formula & case & theory & remark & result \\
\hline
the aqueous cleavage of the Si-Ge bond of SiH2-Ge on an edge of a ten-atom cage cut from silicon and capped with H, as on a (100) face, with Si elsewhere (a cluster model of SiGe) by HF2⁻ & 3 further explicit waters, etchant at 1 mol/L, associative path & ωB97M-V/C-PCM//B3LYP-D4 & this method missed its lab check; no saddle was found, so a constrained structure stands in for it & Gibbs energy of the second transition state relative to the separated reactants (Si-Ge breaks, 25 °C) 71.0 kJ/mol \\
NH$_3$-facilitated reaction of water with SiH$_3$-H that breaks the Si–H bond in aqueous solution & 3 further explicit waters, etchant at 1 mol/L, associative path & ωB97M-V/C-PCM//B3LYP-D4 & this method missed its lab check; no saddle was found, so a constrained structure stands in for it & Gibbs energy of the second transition state relative to the separated reactants (Si-H breaks, 25 °C) 97.1 kJ/mol \\
the aqueous cleavage of the Hf-N bond of Hf(OH)3-NHHf(OH)3 (a cluster model of the oxidised surface of a nitride of Hf) by F⁻ & 3 further explicit waters, etchant at 1 mol/L, a path on which the metal first binds the new group & PBE0-D3(BJ)/SMD//B3LYP-D4 & this method missed its lab check; includes the metal's uptake of water; the metal may hold too few waters; forms with a further bridge, which can be much lower, were left out & Gibbs energy of the second transition state relative to the separated reactants (Hf-N breaks, 25 °C) -106.6 kJ/mol \\
aqueous Si(OH)F$_2$-OSiH$_3$ + HF reaction (Si–O cleavage, SiO$_2$ cluster model) & 6 further explicit waters, etchant at 1 mol/L, associative path & r²SCAN-D4/SMD//B3LYP-D4 & this method missed its lab check; in ωB97M-V/SMD it lies below a neighboring minimum, so is no barrier from that side & Gibbs energy of the second transition state relative to the separated reactants (H transfer, 25 °C) 21.6 kJ/mol \\
aqueous cleavage of the Si-O bond of Si(OSiH3)2(O⁻)-OSiH3 (a cluster model of SiO2 in an alkali) by F⁻ & 3 further explicit waters, etchant at 1 mol/L, associative path & r²SCAN-D4/SMD//B3LYP-D4 & this method missed its lab check; a structure keeps a stray imaginary mode; continuum solvation is poor at so high a charge & Gibbs energy of the second transition state relative to the separated reactants (Si-O forms and Si-O breaks, 25 °C) 68.1 kJ/mol \\
NH$_3$-assisted H$_2$O$_2$ oxidation of the Si–H bond in Si(SiH$_3$)$_2$F-H in water (Si cluster model) & 3 further explicit waters, etchant at 1 mol/L, its parts already together, multistep oxidation & ωB97M-V/SMD//B3LYP-D4 & this method missed its lab check; probably too high, as this functional overestimates saddles with a long O-O bond & Gibbs energy of the second transition state relative to the separated reactants (H-O forms, Si-H breaks and O-O breaks, 25 °C) 67.6 kJ/mol \\
the aqueous cleavage of the Ti-N bond of Ti(NH2)3-NHTi(NH2)3 (a cluster model of a nitrogen-rich nitride of Ti) by H2O2 (keeping its O-O bond) & 3 further explicit waters, etchant at 1 mol/L, a path on which the metal first binds the new group & LC-ωPBE-D3(BJ)/SMD//B3LYP-D4 & this method missed its lab check; includes the metal's uptake of water; the metal may hold too few waters; forms with a further bridge, which can be much lower, were left out & Gibbs energy of the second transition state relative to the separated reactants (H transfer, 25 °C) -413.2 kJ/mol; Gibbs energy of the third transition state relative to the separated reactants (Ti-O forms, 25 °C) -425.8 kJ/mol; Gibbs energy of the third intermediate relative to the separated reactants (with the bond whole and a new group other than water on the metal, 25 °C) -501.3 kJ/mol \\
the aqueous cleavage of the Si-O bond of Si(OH)F2-OH by F⁻ with NH4⁺ & 3 further explicit waters, etchant at 1 mol/L, its parts already together, associative path & r²SCAN-D4/SMD//B3LYP-D4 & this method missed its lab check; in ωB97M-V/SMD it lies below a neighboring minimum, so is no barrier from that side & Gibbs energy of the second transition state relative to the separated reactants (2 H transfers, 25 °C) 16.2 kJ/mol \\
SiH$_3$–GeH$_3$ + H2O (aqueous Si–Ge cleavage assisted by H$_3$PO$_4$, SiGe cluster model) & 3 further explicit waters, etchant at 1 mol/L, direct path with no adduct & r²SCAN-D4/SMD//B3LYP-D4 & this method missed its lab check; in ωB97M-V/SMD it lies below a neighboring minimum, so is no barrier from that side & Gibbs energy of the second transition state relative to the separated reactants (2 H transfers, 25 °C) 89.0 kJ/mol \\
Ti-O bond scission in TiF$_3$-OSi(OH)$_3$ (Ti silicate cluster model) by H$_2$O$_2$ in water without O-O bond cleavage & 3 further explicit waters, etchant at 1 mol/L, a path on which the metal first binds the new group & LC-ωPBE-D3(BJ)/SMD//B3LYP-D4 & this method missed its lab check; in ωB97M-V/SMD it lies below a neighboring minimum, so is no barrier from that side; includes the metal's uptake of water; the metal may hold too few waters; forms with a further bridge, which can be much lower, were left out & Gibbs energy of the second transition state relative to the separated reactants (H transfer, 25 °C) -3.9 kJ/mol; Gibbs energy of the third transition state relative to the separated reactants (H transfer, 25 °C) -10.0 kJ/mol; Gibbs energy of the fourth transition state relative to the separated reactants (H transfer, 25 °C) -13.4 kJ/mol \\
Nb-N scission by HF at an oxidized Nb nitride surface (aqueous, cluster model NbO(OH)2-NHNbO(OH)2) & 3 further explicit waters, etchant at 1 mol/L, a path on which the metal first binds the new group & ωB97M-V/SMD//B3LYP-D4 & this method missed its lab check; in ωB97M-V/SMD it lies below a neighboring minimum, so is no barrier from that side; includes the metal's uptake of water; the metal may hold too few waters; forms with a further bridge, which can be much lower, were left out & Gibbs energy of the second transition state relative to the separated reactants (H transfer, 25 °C) -63.8 kJ/mol \\
Si(OH)$_3$–OSi(OH)F$_2$ + H2O (aqueous Si–O cleavage assisted by H$_3$PO$_4$, SiO$_2$ cluster model) & 3 further explicit waters, etchant at 1 mol/L, associative path & r²SCAN-D4/SMD//B3LYP-D4 & this method missed its lab check & Gibbs energy of the second transition state relative to the separated reactants (H transfer, 25 °C) 53.8 kJ/mol; Gibbs energy of the second intermediate relative to the separated reactants (adduct, 25 °C) 51.2 kJ/mol \\
the aqueous cleavage of the Al-As bond of Al(OH)2(H2O)-AsH2 (a cluster model of AlAs) by OH⁻ & 3 further explicit waters, etchant at 1 mol/L, hydrolysis & ωB97M-V/SMD//B3LYP-D4 & this method missed its lab check; in ωB97M-V/SMD it lies below a neighboring minimum, so is no barrier from that side; includes the metal's uptake of water; the metal may hold too few waters & Gibbs energy of the second transition state relative to the separated reactants (H transfer, 25 °C) -58.6 kJ/mol \\
Ge–Ge oxidation by H$_2$SO$_5$(aq) in the GeH(GeH$_3$)(OH)-GeH$_3$ cluster model of Ge & 3 further explicit waters, etchant at 1 mol/L, its parts already together, multistep oxidation & ωB97M-V/SMD//B3LYP-D4 & this method missed its lab check; in ωB97M-V/SMD it lies below a neighboring minimum, so is no barrier from that side & Gibbs energy of the second transition state relative to the separated reactants (H transfer, 25 °C) 15.4 kJ/mol \\
aqueous cleavage of the Si-Si bond of Si(OH)-Si at a corner of a ten-atom cage cut from silicon and capped with H, as on a (111) face (a cluster model of silicon) by water (helped by H3PO4) & 3 further explicit waters, etchant at 1 mol/L, associative path & r²SCAN-D4/SMD//B3LYP-D4 & this method missed its lab check; no saddle was found, so a constrained structure stands in for it; in ωB97M-V/SMD it lies below a neighboring minimum, so is no barrier from that side & Gibbs energy of the second transition state relative to the separated reactants (Si-Si breaks, 25 °C) 94.2 kJ/mol \\
aqueous cleavage of the Si-O bond of Si(OH)2F-OH by F⁻ with NH4⁺ & 3 further explicit waters, etchant at 1 mol/L, its parts already together, associative path & PBE0-D3(BJ)/SMD//B3LYP-D4 & this method missed its lab check; in ωB97M-V/SMD it lies below a neighboring minimum, so is no barrier from that side & Gibbs energy of the second transition state relative to the separated reactants (2 H transfers, 25 °C) 35.3 kJ/mol \\